Relaxed structures from a DFT study of these cases:
- bis(cyclopentadienyl)dimethylhafnium adsorbed on a full inhibitor layer of acetic acid (bound by AcOH → C2H3O2* + ½ H2; 6.7 per nm²) on bare Cu(111)
- the reaction [C2H3O2]* + HfCp2Me2 → Me* + [C2H3O2]Hf(C5H5)2Me* (HfCp2Me2 = bis(cyclopentadienyl)dimethylhafnium) at a full inhibitor layer of acetic acid (bound by AcOH → C2H3O2* + ½ H2; 6.7 per nm²) on bare Cu(111)
- bis(cyclopentadienyl)dimethylhafnium adsorbed on a full inhibitor layer of acetic acid (bound by AcOH → C2H3O2* + ½ H2; 6.7 per nm²), less one molecule per cell, on bare Cu(111)
- the reaction [C2H3O2]* + HfCp2Me2 → Me* + [C2H3O2]Hf(C5H5)2Me* (HfCp2Me2 = bis(cyclopentadienyl)dimethylhafnium) at a full inhibitor layer of acetic acid (bound by AcOH → C2H3O2* + ½ H2; 6.7 per nm²), less one molecule per cell, on bare Cu(111)
- the reaction HfCp2Me2 → Hf(C5H5)2Me* + Me* (HfCp2Me2 = bis(cyclopentadienyl)dimethylhafnium) at a full inhibitor layer of acetic acid (bound by AcOH → C2H3O2* + ½ H2; 6.7 per nm²), less one molecule per cell, on bare Cu(111)
- the reaction HfCp2Me2 → HfC11H13* + CH3* (HfCp2Me2 = bis(cyclopentadienyl)dimethylhafnium) at a full inhibitor layer of acetic acid (bound by AcOH → C2H3O2* + ½ H2; 6.7 per nm²), less one molecule per cell, on bare Cu(111)

They can include metastable forms and reference structures, such as a clean host or a free molecule. Learned potentials proposed many of the starting structures, and made any amorphous part.

A slab (C30Cu108H43HfO18), relaxed in r2SCAN+rVV10 with the first 54 atoms held:
200
Lattice="13.0813 0 0 -6.5407 11.3288 0 0 0 30" pbc="T T F"
Cu 2.907 0 6
Cu 7.267 0 6
Cu 11.628 0 6
Cu 0.727 1.259 6
Cu 5.087 1.259 6
Cu 9.448 1.259 6
Cu -1.454 2.518 6
Cu 2.907 2.518 6
Cu 7.267 2.518 6
Cu 0.727 3.776 6
Cu 5.087 3.776 6
Cu 9.448 3.776 6
Cu -1.454 5.035 6
Cu 2.907 5.035 6
Cu 7.267 5.035 6
Cu -3.634 6.294 6
Cu 0.727 6.294 6
Cu 5.087 6.294 6
Cu -1.454 7.553 6
Cu 2.907 7.553 6
Cu 7.267 7.553 6
Cu -3.634 8.811 6
Cu 0.727 8.811 6
Cu 5.087 8.811 6
Cu -5.814 10.07 6
Cu -1.453 10.07 6
Cu 2.907 10.07 6
Cu 1.454 0 8.056
Cu 5.814 0 8.056
Cu 10.174 0 8.056
Cu -0.727 1.259 8.056
Cu 3.634 1.259 8.056
Cu 7.994 1.259 8.056
Cu 1.454 2.518 8.056
Cu 5.814 2.518 8.056
Cu 10.174 2.518 8.056
Cu -0.727 3.776 8.056
Cu 3.634 3.776 8.056
Cu 7.994 3.776 8.056
Cu -2.907 5.035 8.056
Cu 1.454 5.035 8.056
Cu 5.814 5.035 8.056
Cu -0.727 6.294 8.056
Cu 3.634 6.294 8.056
Cu 7.994 6.294 8.056
Cu -2.907 7.553 8.056
Cu 1.454 7.553 8.056
Cu 5.814 7.553 8.056
Cu -5.087 8.811 8.056
Cu -0.727 8.811 8.056
Cu 3.634 8.811 8.056
Cu -2.907 10.07 8.056
Cu 1.454 10.07 8.056
Cu 5.814 10.07 8.056
Cu 10.888 1.24 10.141
Cu 2.159 1.257 10.083
Cu 6.548 1.267 10.094
Cu 0.003 2.507 10.149
Cu 4.344 2.502 10.139
Cu 8.729 2.505 10.105
Cu 6.516 3.747 10.089
Cu 10.905 3.756 10.054
Cu 0.019 5.024 10.147
Cu 4.337 5.017 10.137
Cu 8.73 5.013 10.087
Cu -2.184 6.276 10.114
Cu 6.505 6.274 10.056
Cu 4.337 7.525 10.143
Cu 8.734 7.526 10.081
Cu -2.197 8.796 10.145
Cu 2.155 8.773 10.091
Cu 6.526 8.796 10.055
Cu -4.387 10.031 10.092
Cu -0.021 10.044 10.135
Cu 4.358 10.057 10.076
Cu -2.17 11.312 10.078
Cu 2.151 11.327 10.094
Cu 6.52 11.325 10.122
Cu 2.175 3.752 10.155
Cu 2.165 6.282 10.177
Cu -0.003 7.537 10.155
Cu 7.267 5.041 12.021
Cu 7.246 7.511 12.003
Cu 2.9 10.064 12.011
Cu -3.646 11.273 12.001
Cu 7.254 0.004 12.123
Cu 5.121 1.232 12.099
Cu 11.597 2.522 12.14
Cu 7.322 2.585 12.132
Cu 9.502 3.77 12.12
Cu -1.464 4.981 12.099
Cu 9.394 6.27 12.148
Cu -1.487 7.505 12.134
Cu 5.089 8.8 12.081
Cu 7.242 10.035 12.105
Cu 11.564 0.01 12.187
Cu 0.698 1.213 12.171
Cu 9.409 1.208 12.178
Cu 2.925 2.422 12.183
Cu 0.744 3.729 12.218
Cu 5.094 3.744 12.161
Cu 2.901 5.018 12.173
Cu 0.701 6.289 12.25
Cu 5.115 6.273 12.174
Cu 2.919 7.565 12.209
Cu -3.71 8.783 12.184
Cu 0.731 8.837 12.18
Cu -1.532 10.022 12.183
O 6.19 0.728 13.82
C -2.078 3.849 13.788
O 6.185 9.206 13.782
O 7.912 3.034 14.027
O 1.045 0.782 14.1
O 3.083 1.732 14.097
O 5.298 3.847 14.111
H -1.384 4.63 14.135
O 2.806 4.931 14.136
O 5.596 6.078 14.094
O 8.968 6.336 14.094
O -1.513 7.447 14.082
O 3.076 8.151 14.127
O -4.102 8.587 14.131
O 1.137 9.288 14.114
O 9.152 1.175 14.168
H 11.375 2.908 14.22
O 0.922 3.704 14.248
H 10.03 4.077 14.231
O -1.651 10.281 14.197
O 4.972 11.037 14.202
O 0.494 6.481 14.284
C 2.167 1.037 14.62
C 5.64 10.055 14.577
C -0.943 11.226 14.594
C 8.539 2.147 14.677
C 1.908 4.306 14.733
C 5.523 4.95 14.665
C -0.511 7.082 14.743
C -4.159 7.457 14.68
C 2.2 8.878 14.666
H -3.749 10.711 15.74
C 2.444 0.4 15.954
H -0.23 2.132 16.04
C 5.853 9.787 16.037
H 2.907 10.35 15.988
C 5.814 0.129 16.061
C 2.459 9.355 16.073
C 8.598 2.325 16.174
C 5.778 4.936 16.152
C -0.563 7.415 16.214
C 8.736 7.421 16.177
H 6.927 9.777 16.226
H 6.879 0.019 16.267
H 5.539 1.16 16.294
C 2.038 4.305 16.255
H -1.417 4.51 16.28
H 6.861 4.954 16.298
H -0.788 8.479 16.306
H 5.474 8.788 16.261
H 9.149 3.245 16.384
H 7.662 7.424 16.378
H 1.531 0.336 16.543
H 3.221 0.932 16.497
H 7.591 2.45 16.571
H 1.971 3.259 16.606
H 5.382 4.027 16.604
H 2.971 4.761 16.573
H 1.179 4.939 16.579
H 5.357 5.827 16.62
H 9.157 6.505 16.591
H -3.9 8.3 16.642
H 3.158 8.697 16.586
H 1.528 9.445 16.631
H 9.104 1.49 16.655
H -1.38 6.865 16.687
H 0.379 7.186 16.707
H 5.358 10.534 16.654
H -1.303 10.763 16.669
C -0.649 2.531 16.957
C -1.267 3.808 17.087
H 2.032 6.806 18.085
C -0.692 1.897 18.215
H -0.289 0.925 18.448
H 2.106 1.389 18.393
C -1.696 3.949 18.427
Hf 0.736 3.924 18.507
H -2.218 4.798 18.841
C 1.688 6.206 18.915
C 2.113 2.228 19.089
C -1.317 2.774 19.137
H -0.454 6.776 19.084
H 3.151 2.566 19.181
C 0.379 6.193 19.445
H 3.512 5.058 19.481
C 2.473 5.29 19.656
H 1.836 1.817 20.068
H 11.573 2.567 20.179
C 0.357 5.28 20.531
C 1.65 4.723 20.662
H -0.498 5.051 21.148
H 1.956 3.987 21.388

A slab (C30Cu108H43HfO18), relaxed in r2SCAN+rVV10 with the first 54 atoms held:
200
Lattice="13.0813 0 0 -6.5407 11.3288 0 0 0 30" pbc="T T F"
Cu 2.907 0 6
Cu 7.267 0 6
Cu 11.628 0 6
Cu 0.727 1.259 6
Cu 5.087 1.259 6
Cu 9.448 1.259 6
Cu -1.454 2.518 6
Cu 2.907 2.518 6
Cu 7.267 2.518 6
Cu 0.727 3.776 6
Cu 5.087 3.776 6
Cu 9.448 3.776 6
Cu -1.454 5.035 6
Cu 2.907 5.035 6
Cu 7.267 5.035 6
Cu -3.634 6.294 6
Cu 0.727 6.294 6
Cu 5.087 6.294 6
Cu -1.454 7.553 6
Cu 2.907 7.553 6
Cu 7.267 7.553 6
Cu -3.634 8.811 6
Cu 0.727 8.811 6
Cu 5.087 8.811 6
Cu -5.814 10.07 6
Cu -1.453 10.07 6
Cu 2.907 10.07 6
Cu 1.454 0 8.056
Cu 5.814 0 8.056
Cu 10.174 0 8.056
Cu -0.727 1.259 8.056
Cu 3.634 1.259 8.056
Cu 7.994 1.259 8.056
Cu 1.454 2.518 8.056
Cu 5.814 2.518 8.056
Cu 10.174 2.518 8.056
Cu -0.727 3.776 8.056
Cu 3.634 3.776 8.056
Cu 7.994 3.776 8.056
Cu -2.907 5.035 8.056
Cu 1.454 5.035 8.056
Cu 5.814 5.035 8.056
Cu -0.727 6.294 8.056
Cu 3.634 6.294 8.056
Cu 7.994 6.294 8.056
Cu -2.907 7.553 8.056
Cu 1.454 7.553 8.056
Cu 5.814 7.553 8.056
Cu -5.087 8.811 8.056
Cu -0.727 8.811 8.056
Cu 3.634 8.811 8.056
Cu -2.907 10.07 8.056
Cu 1.454 10.07 8.056
Cu 5.814 10.07 8.056
Cu 2.157 1.249 10.083
Cu 10.875 1.248 10.134
Cu 6.546 1.259 10.106
Cu 4.355 2.497 10.149
Cu 8.725 2.503 10.108
Cu 2.168 3.74 10.122
Cu 6.51 3.753 10.096
Cu 10.899 3.755 10.063
Cu 0.006 5.014 10.136
Cu 4.362 5.022 10.1
Cu 8.725 5.011 10.098
Cu -2.196 6.255 10.108
Cu 2.173 6.299 10.1
Cu 6.51 6.275 10.064
Cu -4.344 7.529 10.08
Cu 0.01 7.529 10.127
Cu 4.357 7.542 10.129
Cu -2.203 8.802 10.107
Cu 2.15 8.799 10.099
Cu 6.532 8.806 10.062
Cu -4.383 10.038 10.113
Cu -0.018 10.047 10.13
Cu 4.343 10.058 10.099
Cu -2.172 11.321 10.086
Cu 6.52 11.324 10.124
Cu -0.005 2.501 10.155
Cu 2.163 11.314 10.15
Cu 2.913 5.039 12.046
Cu 7.261 5.047 12.038
Cu 7.255 7.505 11.998
Cu -3.643 11.297 12.023
Cu 11.555 0.031 12.134
Cu 5.124 1.236 12.144
Cu 11.591 2.541 12.14
Cu 7.279 2.595 12.107
Cu 9.496 3.776 12.134
Cu -1.464 5.008 12.145
Cu -1.471 7.487 12.069
Cu 2.921 7.552 12.124
Cu 5.137 8.801 12.099
Cu -1.544 10.001 12.139
Cu 2.878 10.03 12.124
Cu 7.259 10.035 12.141
Cu 0.691 11.312 12.149
Cu 0.693 1.221 12.176
Cu 9.377 1.226 12.215
Cu 2.905 2.467 12.166
Cu 0.747 3.745 12.207
Cu 5.046 3.781 12.186
Cu 0.728 6.272 12.199
Cu 5.094 6.293 12.19
Cu 9.429 6.282 12.173
Cu -3.671 8.768 12.183
Cu 0.653 8.794 12.18
C -2.089 3.78 13.804
O 6.164 9.338 13.848
O 6.185 0.591 13.904
O 3.05 8.785 13.869
O 3.128 1.611 13.976
O 7.684 3.054 13.999
O 1.018 0.861 14.116
O 4.915 3.974 14.147
O 1.524 6.033 14.062
O 8.775 6.401 14.057
O -4.048 8.628 14.129
O -1.691 10.144 14.126
O 4.936 11.19 14.104
O 9.052 1.288 14.195
H 11.387 2.83 14.204
O 1.036 3.851 14.197
H -1.419 4.56 14.195
O 5.312 6.187 14.167
O 0.84 8.883 14.189
H 10.017 3.963 14.271
C 2.175 1.029 14.584
C 8.709 7.526 14.646
C 2.011 8.796 14.618
C 5.558 10.215 14.569
C -0.945 11.024 14.603
C 8.314 2.185 14.677
C 1.518 4.915 14.669
C 5.234 5.051 14.721
H -1.954 6.679 14.962
H -0.321 6.735 15.682
H -3.608 10.778 15.723
C 2.487 0.429 15.924
C -1.389 6.723 15.893
C 2.116 4.872 16.046
H 7.082 7.494 15.956
C 8.171 7.53 16.045
C 2.25 8.737 16.098
C 5.615 10.016 16.052
C -0.693 11.055 16.082
C 8.188 2.298 16.172
H 2.558 3.893 16.226
H 6.69 4.88 16.225
C 5.602 4.972 16.18
H 2.865 5.653 16.159
H 0.38 10.957 16.248
H 3.017 7.995 16.313
H 5.213 9.03 16.288
H 7.135 2.396 16.433
H 0.408 2.632 16.367
H 10.839 2.551 16.399
H -1.644 7.671 16.377
H 2.634 9.709 16.422
H 6.659 10.022 16.366
H 1.581 0.295 16.506
H 5.541 0.692 16.482
H 3.21 1.04 16.463
H 8.696 3.211 16.496
H 5.155 4.096 16.645
H 8.515 6.643 16.574
H -4.628 8.443 16.566
H 1.331 8.508 16.633
H -1.224 10.25 16.584
H 5.065 10.797 16.571
H 8.63 1.434 16.665
H 5.317 5.881 16.709
H 1.322 5.045 16.776
O -2.908 5.104 16.816
C -1.786 5.591 16.799
C -0.19 2.216 17.167
C 11.481 2.167 17.175
O -0.84 5.177 17.617
C 0.274 1.636 18.37
C 11.068 1.565 18.384
H 10.047 1.389 18.689
H 1.304 1.529 18.67
H 1.855 3.942 18.935
Hf -0.945 3.724 19.038
C 12.23 1.236 19.128
H -2.996 6.108 19.299
H 9.057 3.664 19.548
C 1.151 4.061 19.766
C -2.635 5.346 19.972
H 12.254 0.76 20.097
C 9.911 4.043 20.089
H 1.262 5.079 20.153
H 1.481 3.38 20.558
C -1.512 5.436 20.817
H -0.859 6.29 20.915
C 10.69 3.338 21.042
H 10.529 2.321 21.365
C -1.36 4.194 21.482
H -0.582 3.947 22.187

A slab (C18Cu108H27O18), relaxed in r2SCAN+rVV10 with the first 54 atoms held:
171
Lattice="13.0813 0 0 -6.5407 11.3288 0 0 0 25" pbc="T T F"
Cu 2.907 0 6
Cu 7.267 0 6
Cu 11.628 0 6
Cu 0.727 1.259 6
Cu 5.087 1.259 6
Cu 9.448 1.259 6
Cu -1.454 2.518 6
Cu 2.907 2.518 6
Cu 7.267 2.518 6
Cu 0.727 3.776 6
Cu 5.087 3.776 6
Cu 9.448 3.776 6
Cu -1.454 5.035 6
Cu 2.907 5.035 6
Cu 7.267 5.035 6
Cu -3.634 6.294 6
Cu 0.727 6.294 6
Cu 5.087 6.294 6
Cu -1.454 7.553 6
Cu 2.907 7.553 6
Cu 7.267 7.553 6
Cu -3.634 8.811 6
Cu 0.727 8.811 6
Cu 5.087 8.811 6
Cu -5.814 10.07 6
Cu -1.453 10.07 6
Cu 2.907 10.07 6
Cu 1.454 0 8.056
Cu 5.814 0 8.056
Cu 10.174 0 8.056
Cu -0.727 1.259 8.056
Cu 3.634 1.259 8.056
Cu 7.994 1.259 8.056
Cu 1.454 2.518 8.056
Cu 5.814 2.518 8.056
Cu 10.174 2.518 8.056
Cu -0.727 3.776 8.056
Cu 3.634 3.776 8.056
Cu 7.994 3.776 8.056
Cu -2.907 5.035 8.056
Cu 1.454 5.035 8.056
Cu 5.814 5.035 8.056
Cu -0.727 6.294 8.056
Cu 3.634 6.294 8.056
Cu 7.994 6.294 8.056
Cu -2.907 7.553 8.056
Cu 1.454 7.553 8.056
Cu 5.814 7.553 8.056
Cu -5.087 8.811 8.056
Cu -0.727 8.811 8.056
Cu 3.634 8.811 8.056
Cu -2.907 10.07 8.056
Cu 1.454 10.07 8.056
Cu 5.814 10.07 8.056
Cu 2.176 1.238 10.139
Cu 6.53 1.231 10.076
Cu 10.898 1.243 10.062
Cu 0.012 2.506 10.119
Cu 4.35 2.482 10.087
Cu 8.708 2.5 10.071
Cu 2.17 3.737 10.074
Cu -2.18 3.781 10.072
Cu 6.545 3.758 10.078
Cu -0.013 5.018 10.09
Cu 4.346 5.028 10.079
Cu 8.703 5.044 10.115
Cu -2.197 6.287 10.145
Cu 2.161 6.292 10.062
Cu 4.363 7.521 10.128
Cu -0.026 7.577 10.107
Cu 2.174 8.798 10.114
Cu 6.525 8.79 10.134
Cu 4.364 10.045 10.084
Cu -0.022 10.07 10.115
Cu -6.519 11.318 10.107
Cu -2.204 11.296 10.135
Cu 2.175 11.29 10.12
Cu 6.532 6.284 10.156
Cu 8.689 7.54 10.165
Cu -2.205 8.78 10.173
Cu -4.367 10.039 10.162
Cu 5.081 3.753 12.034
Cu 2.849 5.025 12.027
Cu 0.689 6.324 12.039
Cu 7.326 0.006 12.143
Cu 11.62 0.039 12.065
Cu 5.074 1.239 12.112
Cu 9.488 1.261 12.11
Cu 2.952 2.512 12.145
Cu 7.325 2.507 12.091
Cu 11.603 2.486 12.079
Cu 9.46 3.72 12.066
Cu 0.727 3.773 12.143
Cu -1.472 4.944 12.134
Cu 2.862 7.487 12.1
Cu 5.012 8.799 12.142
Cu 0.748 8.855 12.146
Cu 7.211 10.069 12.143
Cu 0.697 1.299 12.191
Cu 7.263 4.961 12.154
Cu 5.032 6.212 12.195
Cu 9.41 6.233 12.174
Cu -1.436 7.492 12.22
Cu 7.169 7.535 12.233
Cu -3.659 8.764 12.227
Cu -1.467 10.047 12.163
Cu 2.95 10.107 12.168
Cu -3.654 11.322 12.183
O 6.523 1.364 13.555
O 1.791 4.625 13.826
O 3.893 9.386 13.937
O 2.773 0.201 14.109
O 0.907 1.458 14.134
O 3.349 3.047 14.083
O 6.998 4.633 14.072
O -1.129 4.823 14.066
O 5.002 5.655 14.127
O 9.407 6.29 14.119
O -0.797 7.04 14.093
O 2.808 7.433 14.067
O 0.849 9.411 14.059
O 6.822 10.043 14.052
O -1.291 10.056 14.104
O 6.755 7.81 14.199
O -3.603 8.533 14.173
C 2.633 3.975 14.535
C -0.822 5.896 14.644
C 3.275 8.469 14.589
C 1.845 0.82 14.694
C 6.033 5.179 14.678
C -3.611 7.398 14.718
C 6.707 8.968 14.698
C -0.223 9.713 14.666
C 6.857 1.364 14.856
O 7.993 1.18 15.227
H 4.921 0.823 15.532
H 5.208 2.534 15.493
C 5.674 1.583 15.751
C 2.751 4.369 15.975
H 2.876 5.452 16.018
C -0.417 5.831 16.09
C 3.139 8.632 16.073
C 1.896 0.837 16.198
C 6.162 5.261 16.176
H 0.626 6.145 16.152
C -3.554 7.358 16.223
C 6.499 9.126 16.18
C -0.203 9.669 16.169
H 5.698 9.845 16.345
H 7.065 5.832 16.391
H 2.211 8.172 16.402
H 3.168 9.684 16.351
H 2.52 1.679 16.506
H 3.589 3.869 16.452
H 1.826 4.108 16.49
H -0.529 4.821 16.476
H -0.028 8.638 16.476
H 0.616 10.282 16.546
H 0.901 0.964 16.62
H 6.308 4.265 16.595
H 5.296 5.74 16.626
H -3.306 6.359 16.574
H 8.549 7.631 16.618
H -2.836 8.095 16.585
H 3.968 8.112 16.557
H 7.406 9.548 16.612
H -1.152 10.015 16.573
H -4.171 11.255 16.563
H -1.009 6.528 16.68
H 6.271 8.178 16.661
H 5.973 1.559 16.797

A slab (C30Cu108H43HfO18), relaxed in r2SCAN+rVV10 with the first 54 atoms held:
200
Lattice="13.0813 0 0 -6.5407 11.3288 0 0 0 30" pbc="T T F"
Cu 2.907 0 6
Cu 7.267 0 6
Cu 11.628 0 6
Cu 0.727 1.259 6
Cu 5.087 1.259 6
Cu 9.448 1.259 6
Cu -1.454 2.518 6
Cu 2.907 2.518 6
Cu 7.267 2.518 6
Cu 0.727 3.776 6
Cu 5.087 3.776 6
Cu 9.448 3.776 6
Cu -1.454 5.035 6
Cu 2.907 5.035 6
Cu 7.267 5.035 6
Cu -3.634 6.294 6
Cu 0.727 6.294 6
Cu 5.087 6.294 6
Cu -1.454 7.553 6
Cu 2.907 7.553 6
Cu 7.267 7.553 6
Cu -3.634 8.811 6
Cu 0.727 8.811 6
Cu 5.087 8.811 6
Cu -5.814 10.07 6
Cu -1.453 10.07 6
Cu 2.907 10.07 6
Cu 1.454 0 8.056
Cu 5.814 0 8.056
Cu 10.174 0 8.056
Cu -0.727 1.259 8.056
Cu 3.634 1.259 8.056
Cu 7.994 1.259 8.056
Cu 1.454 2.518 8.056
Cu 5.814 2.518 8.056
Cu 10.174 2.518 8.056
Cu -0.727 3.776 8.056
Cu 3.634 3.776 8.056
Cu 7.994 3.776 8.056
Cu -2.907 5.035 8.056
Cu 1.454 5.035 8.056
Cu 5.814 5.035 8.056
Cu -0.727 6.294 8.056
Cu 3.634 6.294 8.056
Cu 7.994 6.294 8.056
Cu -2.907 7.553 8.056
Cu 1.454 7.553 8.056
Cu 5.814 7.553 8.056
Cu -5.087 8.811 8.056
Cu -0.727 8.811 8.056
Cu 3.634 8.811 8.056
Cu -2.907 10.07 8.056
Cu 1.454 10.07 8.056
Cu 5.814 10.07 8.056
Cu -0.016 7.555 10.047
Cu 13.057 0.01 10.115
Cu 2.172 1.243 10.15
Cu 6.566 1.249 10.135
Cu 10.893 1.204 10.096
Cu -0.005 2.5 10.134
Cu 4.347 2.499 10.074
Cu 8.706 2.491 10.114
Cu 2.174 3.74 10.066
Cu 6.57 3.763 10.137
Cu 10.898 3.764 10.083
Cu -0.01 5.014 10.091
Cu 4.348 5.018 10.065
Cu -2.192 6.26 10.12
Cu 2.161 6.298 10.074
Cu 6.539 6.277 10.14
Cu 4.352 7.534 10.127
Cu 8.717 7.514 10.087
Cu -2.192 8.783 10.113
Cu 2.19 8.806 10.089
Cu 6.531 8.782 10.091
Cu -4.363 10.068 10.082
Cu -0.025 10.091 10.091
Cu -2.209 11.301 10.12
Cu 8.716 5.011 10.18
Cu 4.345 10.046 10.155
Cu 2.166 11.304 10.193
Cu 2.86 5.039 12.015
Cu 0.693 6.345 12.045
Cu 0.713 8.841 12.008
Cu -5.812 10.082 12.026
Cu 5.075 1.248 12.056
Cu 11.618 2.459 12.094
Cu 5.088 3.745 12.054
Cu 0.738 3.755 12.107
Cu -1.441 4.953 12.143
Cu 5.042 6.21 12.113
Cu -1.459 7.538 12.105
Cu 2.868 7.535 12.135
Cu 7.296 7.532 12.138
Cu 5.112 8.728 12.143
Cu -3.657 8.803 12.067
Cu -1.488 10.042 12.143
Cu 9.465 1.24 12.159
Cu 0.719 1.261 12.207
Cu 2.96 2.514 12.15
Cu 9.47 3.711 12.155
Cu 7.275 5.026 12.248
Cu -3.593 6.236 12.186
Cu 2.87 10.042 12.228
Cu 5.091 11.249 12.211
Cu -3.649 11.314 12.22
Cu 7.231 2.508 12.256
Cu 0.677 11.324 12.259
C 10.367 2.417 13.768
O 1.652 4.642 13.787
O -0.346 7.065 13.784
O -4.766 8.36 13.841
O 4.834 5.689 14.03
H 11.408 2.39 14.134
O 3.122 3.003 14.114
O -1.127 5.002 14.148
O 2.602 7.505 14.092
O 5.443 8.699 14.083
O -1.424 9.768 14.094
O 2.667 0.031 14.199
O 0.879 1.392 14.19
H 9.863 1.541 14.202
H 9.895 3.304 14.21
O 7.053 5.477 14.225
O -3.394 6.626 14.164
O 2.717 9.744 14.192
O 5.337 10.94 14.171
O 0.337 11.148 14.243
O 7.555 2.586 14.289
C 2.44 3.966 14.529
C -0.628 6.076 14.548
C -4 7.64 14.575
C 5.905 5.693 14.699
C 2.653 8.598 14.714
C 5.557 9.81 14.68
C -0.567 10.427 14.743
C 1.804 0.759 14.766
H 5.106 1.567 14.755
H 5.09 3.241 15.185
C 6.988 2.368 15.36
C 5.509 2.279 15.476
H 9.472 0.131 15.901
H 8.347 4.965 15.926
H -3.407 9.116 15.945
H -2.176 4.307 16.042
C 2.523 4.376 15.968
H 2.572 5.462 16.01
C -0.322 6.289 15.999
C -3.809 8.102 15.989
H 7.145 9.91 16.032
H 0.582 6.886 16.082
C 6.067 9.757 16.094
C 5.78 5.945 16.18
C 2.639 8.546 16.222
C -0.671 10.359 16.248
C 1.936 0.906 16.263
H 11.611 1.692 16.272
H 2.701 1.662 16.447
H 4.856 6.478 16.39
H -1.149 6.843 16.448
H 5.195 2.023 16.486
O 7.65 2.269 16.473
H 3.385 3.932 16.459
H 1.615 4.048 16.477
H -0.216 5.348 16.53
H 6.64 6.507 16.54
H -3.142 7.441 16.535
H 8.31 8.141 16.497
H 5.887 8.779 16.535
H -1.65 10.743 16.544
H 2.63 7.522 16.587
H 1.763 9.078 16.593
H 3.51 9.069 16.615
H -0.621 9.317 16.569
H 1 1.227 16.718
H 5.766 4.986 16.708
H 5.645 10.548 16.708
H 0.111 10.947 16.724
H -4.263 11.303 16.713
C 8.913 4.856 16.842
C 9.871 0.443 16.857
C 10.276 4.487 16.902
C 10.992 1.282 17.057
Hf 9.058 2.583 17.861
C 9.353 0.102 18.124
C 8.444 5.003 18.164
C -2.423 4.455 18.268
H 1.933 10.834 18.313
C 11.187 1.42 18.459
H 7.435 5.239 18.465
H -1.435 4.242 18.646
H -1.102 1.971 18.94
C 9.524 4.756 19.049
C 10.166 0.702 19.116
C 7.699 2.357 19.643
H 6.875 3.075 19.582
H 7.262 1.353 19.669
H 9.478 4.786 20.127
H 10.019 0.634 20.183
H 8.182 2.516 20.612
